First-principles data

DD-PBE0 on HSE06 geometries run on B1 magnesium oxide, point defect S_{O}, charge +1, spin 1/2, about D2h symmetry, nucleus: Mg with 6 O at 2.10 to 2.11 Å, 3.63 Å from the atom with the most spin, mean of 4 alike (remark: the isotropic part lacks core polarization) finished: isotropic ²⁵Mg hyperfine coupling a = 0.47 MHz, axial ²⁵Mg hyperfine coupling b (A∥ = a + 2b) = -0.08 MHz